Task: estimate the RPBE on rescaled r2SCAN geometries result for an isolated 0.63 nm thick (110) slab of cubic RuAl (ruthenium monoaluminide) (Pm-3m) (3 ML thick) (remark: this method missed its lab check on elements' work functions).
Answer: WF 4.58 eV

Task: estimate the RPBE result for Ni at the Mo(001)/TiN(001) coincidence interface (one solute per 0.79 nm² of interface, lattice-matched at 8:9 surface cells with a 45° twist, mismatch strain of -0.7% and -0.7% taken up by TiN) (remark: the same calculation in r2SCAN missed its lab check; an idealized interface, with no sites tried inside the TiN).
Answer: Rice-Wang change in work of separation per solute atom, solute on the TiN fracture surface (negative if embrittling) 3.64 eV